Formula, Symmetry, System, Method, Remark, Result
SnSeTe, I212121, -, DFT (PBEsol), doubtful: it relaxed to a cell whose proportions differ from the given one's by over 8%, calculated band gap Eg 0.47 eV
Au2RuO5, I4mm, -, r2SCAN-L, -, calculated band gap Eg 0.00 eV
Mn3MoB4, Pm, -, DFT (PBEsol), -, formation enthalpy -0.50 eV per atom
FeRuLa2Si4, Amm2, -, DFT (PBEsol), -, volume per atom 18.1 A^3/atom
Ni3Pt2Fe3, R3m, -, PET-OMat-S (machine-learned potential), without LO-TO splitting, top zone-centre optical mode 290 1/cm
half-Heusler InLiGe, F-43m, -, DFT-LDA, -, calculated band gap Eg 0.00 eV
ZnSn2O3, P21/m, -, vdW-DF3-opt1, -, average electron effective mass 1.24 m_0
GaCdMn4C2, P-6m2, -, BEEF-vdW, -, formation enthalpy -0.09 eV per atom
In2AuAg7Sb, Cm, -, r2SCAN meta-GGA, -, ρ 10.40 g/cm³; nearest-neighbor distance averaged over all atoms 2.921 Å; unit-cell parameter a 15.28 Å; cell parameter along the b axis 4.144 Å; length of lattice vector c 6.844 Å; β angle of the conventional unit cell 106.2 deg
Al2Co2AuFeTi2, P-4m2, (001) plane strained biaxially by +0.75%, r2SCAN meta-GGA, -, magnetic moment 0.15 μB/atom
NiV2B2, Pnnm, -, DFT (PBE), -, formation enthalpy -0.63 eV per atom
PtRuGe2Si2, R-3m, -, HSE06 hybrid DFT, -, calculated band gap Eg 0.00 eV